Task: estimate the LDA result for a (11-20) slab of akimotoite (MgSiO3) (R-3) (4.7-Å-thick slab).
Answer: ionization energy 6.95 eV